CaMgAu₂Sn (I4̄m2, #119), fixed SrMgAu₂Sn cell by HSE06 -> density of states within about 0.2 eV of the Fermi level 0.436 states/eV per atom